At the DFT (PBEsol) level, V_Cu[0] in Ca2IrCuN (P4/mmm, no. 123) (30-atom cell, from the pure elements) shows a ΔEf of -0.1 eV.

At the r2SCAN meta-GGA level, HgIn2PbI3Cl (Cm, no. 8) shows a mean separation ⟨d⟩ between chlorine and its 2 closest neighbors of 2.911 Å and a mean separation ⟨d⟩ between iodine and its 2 closest neighbors of 3.265 Å.

At the r2SCAN meta-GGA level, Cd_Ag in AgAl3As2Te2 (P-4m2, no. 115) (1 in 4) shows a substitutional energy of 0.7 eV.

According to r2SCAN+D3(BJ), a neutral I vacancy in ZrVI6 (P-31m) (24-atom cell) (remark: not the ground state) has a total magnetization of the cell of 8 Bohr magnetons and a maximum site-projected spin moment of 2.637 Bohr magnetons.

At the r2SCAN meta-GGA level, the (001) facet of Pd8CuSi2 (Immm, no. 71) (11.4 Å film) shows an average DOS within approximately ±0.2 eV of the Fermi level of 0.390 states/eV per atom.

At the DFT (PBEsol) level, V_Zn[0] in SrZn (Pnma, no. 62) (32-atom cell, Sr-rich) shows a ΔEf of 0.3 eV.

At the vdW-DF-C09 level, V_Pd[0] (site 1 of 3) in Pd5Al6 (C2/m, no. 12) (33-atom cell) shows an average DOS within approximately ±0.4 eV of the Fermi level of 0.300 states/eV per atom.

At the HSE06 hybrid DFT level, a neutral Y vacancy (site 2 of 5) in LaY14Zr (P4/mmm) (32-atom cell, from the pure elements) (remark: doubtful: it includes the strain energy of another functional's geometry) shows a ΔEf of 1.8 eV.

At the HSEsol level, the (010) facet of InAlN2 (Pna2_1, no. 33) (13.3 Å film) shows an electron affinity of 3.8 eV.

According to sX-LDA, BaSeAsPO8 (Cm) has a computed energy band gap of 3.5 eV.

According to r2SCAN meta-GGA, Au3Ag4In2 (C2/m) has a volume per atom of 18 Å^3/atom.

According to HISS+SOC, CuSn2 (Pnma) has a computed energy band gap of 0.0 eV.

At the HSE06+D3 level, an ultrathin sheet of TaMoReSe6 (Cm, no. 8) (2 layers) shows a valence band maximum below the vacuum level of 5.5 eV.

According to mBEEF, the (100) surface of ZrPt7Ge2 (I4/mmm) (6.0 Å film) has a work function φ of 5.1 eV.

At the GAM level, Si substituting for Ga (site 1 of 4) in Mg2Ga9Al (P4/mmm) (1 in 18) (remark: doubtful: it relaxed to a cell whose proportions differ from the given one's by over 8%) shows an average DOS within approximately ±0.4 eV of the Fermi level of 0.357 states/eV per atom.

According to DFT-LDA, the (0001) facet of Mo2Cr (P-3m1, no. 164) (10.6 Å film) has a computed energy band gap of 0.0 eV.

At the r2SCAN meta-GGA level, Mn substituting for Mo (site 2 of 2) in Mo2Ru3Co3 (P-6m2) (1 in 6) shows an average DOS within approximately ±0.4 eV of the Fermi level of 0.870 states/eV per atom.

At the HSE06 hybrid DFT level, the (110) facet of Ca5Zn4Ge (P4/mmm, no. 123) (10.1 Å film) shows an average DOS within approximately ±0.2 eV of the Fermi level of 0.547 states/eV per atom.

At the r2SCAN meta-GGA level, a (010) thin film of Sc2NiAs (about 9 Å thick (on the ordered crystal's own axes), with Au for the outermost Ni) shows an average DOS within approximately ±0.2 eV of the Fermi level of 0.433 states/eV per atom, a spin polarization around the Fermi energy of 24.70 % and a maximum site-projected spin moment of 0.268 Bohr magnetons.

At the HSE12 level, N_i[0] in Mg14MnGa (P-6m2, no. 187) (48-atom cell) (remark: doubtful) shows a total magnetization of the cell of 12.9 Bohr magnetons.

According to PET-MAD-S 1.6 (machine-learned potential), InAlS2 (Ima2, no. 46) has an E_f of -1.0 eV atom⁻¹.

According to r2SCAN meta-GGA, V_In[0] (next to 4 S) in AgIn5S4Se4 (P-42m, no. 111) (28-atom cell) (remark: doubtful) has a total magnetization of the cell of 0.333 Bohr magnetons and a maximum site-projected spin moment of 0.146 Bohr magnetons.

At the r2SCAN meta-GGA level, LaRh2Si2N (I4/mmm, no. 139) shows an E_f of -1.3 eV atom⁻¹.

According to r2SCAN+D3(BJ), PtSTe (Cm, no. 8) has an E_f of -0.4 eV atom⁻¹.